Formula & Space group & Case & experiment & Method & Remark & Result \\
\hline
ZrNi$_{3}$O$_{5}$ & Pca2$_{1}$ & - & - & r2SCAN+U & - & E$_{f}$ -2.06 eV per atom \\
AlMn$_{4}$Ti$_{4}$ & Pmma & double counting: fixed, bands: pbesol, kelvin: 600 & - & PBEsol+DMFT at 600 K with a fixed double counting, paramagnetic & - & energy gap from paramagnetic DMFT 0.0 eV; mass renormalisation factor within DMFT 2.07; coefficient of the T-linear electronic heat capacity per formula unit in DMFT 73.7 mJ/(mol K²); DMFT long-time local moment along one axis in the paramagnetic state, maximum over sites 1.59 μ_B; highest DMFT-calculated instantaneous local moment along the quantization axis 2.48 μ_B \\
Ba3Y2P4 & P21/m & - & - & r²SCAN & - & density 4.38 g/cm^3; formation energy ΔE$_{cp}$ relative to the most competing phases 81 meV atom⁻¹; cohesive energy of the solid 4.54 eV per atom; DOS(E$_{F}$) 0.06 per eV per atom \\
Al$_{5}$Mn$_{8}$V$_{11}$ & P4/mmm & - & - & r²SCAN & - & cell volume per atom 13.8 Å^3/atom \\
Bi$_{4}$GaZn$_{3}$Y & P$\bar{3}$ & - & - & r2SCAN+rVV10 & - & E$_{f}$ -0.23 eV per atom \\
Mo$_{2}$Nb$_{3}$C & P2$_{1}$/m & - & - & r²SCAN & - & density 8.79 g/cm^3; formation energy ΔE$_{cp}$ relative to the most competing phases 67 meV atom⁻¹; cohesive energy of the solid 6.65 eV per atom; DOS(E$_{F}$) 0.49 per eV per atom \\
SnWO5 & P21/c & - & - & r2SCAN+rVV10 & - & cell volume per atom 12.0 Å^3/atom \\
gamma-CuI & F-43m & compare: mixture & - & LDA against the same mixture relaxed again & - & LDA energy relative to the mixture of competing phases 26 meV atom⁻¹ \\
MnFeSe2I & C2/m & - & - & r2SCAN+rVV10 & - & largest atom-resolved magnetic moment 4.31 μ_B; magnetic polarization J 0.00 T; lowest energy among non-FM spin configurations, referenced to FM -227 meV per magnetic atom \\
V$_{2}$C$_{18}$SbTe$_{3}$ & P$\bar{3}$m1 & - & - & r²SCAN & - & cell volume per atom 14.5 Å^3/atom \\
Cr$_{7}$Lu$_{2}$N$_{9}$ & C2/m & - & - & HSE06 & - & E$_{f}$ -0.97 eV per atom \\
Co$_{12}$MgCu$_{5}$O$_{24}$ & I$\bar{4}$m2 & - & - & r2SCAN+U & the magnetic order is undecided & largest atom-resolved magnetic moment 0.68 μ_B; magnetic polarization J 0.03 T; lowest energy among non-FM spin configurations, referenced to FM -16 meV per magnetic atom \\
SiO$_{2}$ (silicon(IV) oxide) & Pnma & - & SiO2 (hexagonal): density 2650 kg/m³ (298 K); SiO2 (phase not stated): cohesive energy 445.8 kcal/mol (atomization energy per formula unit) & r²SCAN & - & density 3.96 g/cm^3; formation energy ΔE$_{cp}$ relative to the most competing phases 215 meV atom⁻¹; cohesive energy of the solid 6.26 eV per atom \\
ZrVGe2 & Immm & - & - & r²SCAN & - & cell volume per atom 16.7 Å^3/atom \\
MgSc3GeN5 & P2/m & - & - & r²SCAN & - & computed min. direct gap 0.39 eV \\
In$_{2}$GeSe$_{5}$ & C222$_{1}$ & - & - & r2SCAN+rVV10 & - & E$_{f}$ -0.52 eV per atom \\
Sr$_{2}$SeO$_{5}$ & C2/m & spin-unpolarized & - & r²SCAN & - & cell volume per atom 12.8 Å^3/atom \\
FeCs$_{3}$I$_{4}$BrF & Pc & - & - & r2SCAN+U & - & largest atom-resolved magnetic moment 3.64 μ_B; magnetic polarization J 0.00 T; lowest energy among non-FM spin configurations, referenced to FM -4.3 meV per magnetic atom \\
SrSn2Sb2As2 & R-3m & - & - & r²SCAN & - & magnetic moment 0.00 Bohr magnetons per atom \\
LaOsO4 & Cmc21 & - & - & HSE06 & - & computed min. direct gap 2.28 eV; density 8.37 g/cm^3; formation energy ΔE$_{cp}$ relative to the most competing phases -28 meV atom⁻¹ \\
Cu$_{2}$YLiO$_{4}$ & I4/mmm & - & - & r2SCAN+U & - & density 5.54 g/cm^3; formation energy ΔE$_{cp}$ relative to the most competing phases 136 meV atom⁻¹ \\
MnAg$_{2}$BaO$_{6}$ & C2/m & - & - & r²SCAN & - & E$_{f}$ -1.18 eV per atom \\
PdNi$_{2}$F$_{6}$ & P4$_{2}$/mnm & - & - & r2SCAN+U & - & cell volume per atom 12.1 Å^3/atom \\
CuHf$_{2}$Si$_{3}$ & P2$_{1}$/m & - & - & r²SCAN & - & E$_{f}$ -0.51 eV per atom \\
Zn$_{2}$Cr$_{3}$N & P4$_{1}$32 & - & - & GGA-PBEsol & - & cell volume per atom 10.8 Å^3/atom \\
PtNiZnMgS$_{4}$ & Pc & - & - & r2SCAN+rVV10 & - & largest atom-resolved magnetic moment 1.36 μ_B; magnetic polarization J 0.00 T; lowest energy among non-FM spin configurations, referenced to FM -41 meV per magnetic atom \\
Ga$_{14}$Cu$_{6}$Ni$_{12}$Sc$_{6}$Ge & Pm$\bar{3}$ & - & - & r²SCAN & - & density 7.48 g/cm^3; formation energy ΔE$_{cp}$ relative to the most competing phases 16 meV atom⁻¹; cohesive energy of the solid 4.27 eV per atom; DOS(E$_{F}$) 0.48 per eV per atom \\
RuTiYO$_{6}$ & P$\bar{3}$1c & - & - & r²SCAN & - & formation energy ΔE$_{cp}$ relative to the most competing phases 0 meV atom⁻¹ \\
TcTa$_{4}$Ba$_{3}$O$_{15}$ & P4/mbm & - & - & HSE06 & - & cell volume per atom 13.7 Å^3/atom \\
V$_{5}$Ba$_{2}$As$_{5}$ & I4/m & - & - & r²SCAN & - & density 5.44 g/cm^3; formation energy ΔE$_{cp}$ relative to the most competing phases 54 meV atom⁻¹; cohesive energy of the solid 4.27 eV per atom; DOS(E$_{F}$) 0.33 per eV per atom \\
FeO$_{3}$ & Imma & - & - & HSE06 & - & cell volume per atom 10.2 Å^3/atom \\
CoNi$_{2}$S$_{6}$ & Pnnm & - & - & r²SCAN & - & cell volume per atom 15.2 Å^3/atom \\